First-principles data

Q: What does r2SCAN give for CoFe3Mo2 (P63/mmc)?
A: The Mo local moment is 0.13 μB, the Fe local moment is 2.70 μB and the Co local moment is 1.85 μB.

Q: What does r2SCAN+rVV10 give for C12H32CuF2N4O4 (P-1)?
A: The Cu local moment is 0.59 μB.